DFT results

crystal	space group	case	theory	remark	result
In7As2Sb5	P1	Cd substituting for In (site 1 of 7), 1 in 14	HSE	-	computed occupied-unoccupied gap 0.000 eV
ferroelectric lithium metatantalate	-	Be on the Li site, substituted fraction x = 1/8	DD-r²SCANH	-	computed occupied-unoccupied gap 0.000 eV
stannite copper cadmium tin sulphide	I-42m	-	PBE0	-	computed occupied-unoccupied gap 1.697 eV
Pb4S3Se	Pmm2	neutral vacant Se site, calculated in a cell of 32 atoms	HSE	-	computed occupied-unoccupied gap 0.000 eV
Sc3Ga3Al2N8	Cmm2	neutral vacant Ga site (site 2 of 2), calculated in a cell of 32 atoms	DD-r²SCANH	-	computed occupied-unoccupied gap 1.357 eV; cell spin magnetic moment 3 μB; maximum site-projected spin moment 0.716 μB
SiO2	P1	neutral C interstitial, 24-atom cell	HSE	-	computed occupied-unoccupied gap 3.438 eV
SnGe3Te4	Pm	neutral Te on the Ge site (site 2 of 3), calculated in a cell of 32 atoms	HSE	-	computed occupied-unoccupied gap 0.000 eV
SrMnF5	C2/c	Co on the Mn site, substituted fraction x = 1/4	CAM-B3LYP	not the ground state	computed occupied-unoccupied gap 6.029 eV; cell spin magnetic moment 16 μB; maximum site-projected spin moment 3.427 μB
alpha-germanium	-	substitutional Li, Li doping level: 1.85%	GFN1-xTB (tight binding)	-	computed occupied-unoccupied gap 0.000 eV
Sb4Te3	R-3m	Se on the Te site (site 1 of 3), Se doping level: 16.7%	HISS	-	computed occupied-unoccupied gap 0.180 eV
Sn2Si5	C2/m	B on the Si site (site 2 of 5), substituted fraction x = 1/30	r²SCAN	-	computed occupied-unoccupied gap 0.000 eV
Pb2Sn2S3Se	P4mm	-	HISS	-	computed occupied-unoccupied gap 0.297 eV
AgC4N3	Ima2	B substituting for N (site 2 of 2), 5.56% B	GW (G₀W₀@r²SCAN)	-	computed occupied-unoccupied gap 2.795 eV
GaCl	C2/m	neutral Cl vacancy, 32-atom cell	DFT-LDA	-	computed occupied-unoccupied gap 0.000 eV
TaNb3N4	Amm2	neutral N vacancy (next to 4 Nb and 2 Ta), 24-atom cell	TM	-	computed occupied-unoccupied gap 0.000 eV
In6N4PAs	P3m1	neutral As on the In site (site 5 of 6), calculated in a cell of 36 atoms	HSE	-	computed occupied-unoccupied gap 0.000 eV; maximum site-projected spin moment 0.000 μB
ScGa3Al2N6	P-4m2	Zn substituting for Ga (site 1 of 2), 1 in 12	HSE	-	computed occupied-unoccupied gap 0.000 eV; maximum site-projected spin moment 0.206 μB
SnB2O3F2	P31m	Li substituting for Sn, 1 in 8	HSE	-	computed occupied-unoccupied gap 0.000 eV
BiSbOS2	P4/nmm	P on the S site (1-fold site), P doping level: 5%	r²SCAN+D3(BJ)	-	computed occupied-unoccupied gap 0.000 eV
Rb2AgCl7	C2/m	neutral Cl vacancy (next to 2 Cl), 40-atom cell	r²SCAN+rVV10	-	computed occupied-unoccupied gap 0.842 eV
In6AlSb7	Imm2	neutral Al on the Sb site (site 4 of 4), calculated in a cell of 28 atoms	r²SCAN	-	computed occupied-unoccupied gap 0.000 eV
Cs2Mn3Se4	Ibam	neutral vacant Mn site (site 1 of 2), calculated in a cell of 36 atoms	GGA-PBEsol	not the ground state; doubtful: it relaxed to a cell whose proportions differ from the given one's by over 8%	computed occupied-unoccupied gap 0.000 eV
In2Ga5P3Sb4	Cm	-	HSE12s	-	computed occupied-unoccupied gap 0.184 eV
MgFeF4	C2/c	Cl on the F site (next to 1 Fe and 2 Mg), substituted fraction x = 1/16	HSE	-	computed occupied-unoccupied gap 3.927 eV; cell spin magnetic moment 16 μB; maximum site-projected spin moment 3.603 μB
In8P3As2Sb3	Cm	S on the P site (site 1 of 3), substituted fraction x = 1/9	GGA-PBEsol	-	computed occupied-unoccupied gap 0.000 eV
Fr2PtTe2	Immm	neutral vacant Pt site, calculated in a cell of 35 atoms	DSH	-	computed occupied-unoccupied gap 1.333 eV; cell spin magnetic moment 2 μB; maximum site-projected spin moment 0.322 μB
In5GaP4Sb2	C222	neutral Sb-on-In antisite (site 1 of 3), 24-atom cell	HSE	-	computed occupied-unoccupied gap 0.000 eV
distrontium diphosphate	C2/m	Sn on the P site, Sn doping level: 16.7%	DD-r²SCANH	-	computed occupied-unoccupied gap 5.480 eV; cell spin magnetic moment 1 μB; maximum site-projected spin moment 0.766 μB
SrPb3Ti4O12	Amm2	Ga on the Pb site (site 1 of 3), substituted fraction x = 1/6	HSE	-	computed occupied-unoccupied gap 1.688 eV; cell spin magnetic moment 1 μB; maximum site-projected spin moment 0.222 μB
BaCa2MgSi2O8	P-3	Na substituting for Ca, 1 in 6	r²SCAN0	-	computed occupied-unoccupied gap 0.000 eV; cell spin magnetic moment 1 μB; maximum site-projected spin moment 0.264 μB
In5Ga2P7	R3m	Sn on the Ga site (site 1 of 2), substituted fraction x = 1/6	vdW-DF2	-	computed occupied-unoccupied gap 0.000 eV
In3Ga3Al2P8	Pm	neutral vacant P site (site 5 of 8), calculated in a cell of 32 atoms	optB86b-vdW	doubtful: the moment doesn't fit the electron count, so bands are partly filled on this k-mesh	computed occupied-unoccupied gap 0.000 eV